Simulation summary

compound, symmetry, method, surface energy γ [J/m2]
As3B14P11(20-1) surface, C2, r2SCAN+rVV10, 2.34